According to the study of adsorption in HSE06+D4 (starting from r2SCAN's structures), the (0001) face of TmPt9Sb2 (space group P-3m1) has a H* adsorption energy ΔE_ads (hybrid DFT, HSE06+D4) of -0.75 eV, a S* adsorption energy ΔE_ads (hybrid DFT, HSE06+D4) of -1.48 eV and a difference in adsorption energies ΔE_ads(H) − ΔE_ads(S) from D4-corrected HSE06 of 0.74 eV.
At the the study of adsorption in HSE06+D4 (starting from r2SCAN's structures) level, the (110) face of Gd2CrMo2O12 (space group Pba2) shows a H* adsorption energy ΔE_ads (hybrid DFT, HSE06+D4) of -1.46 eV.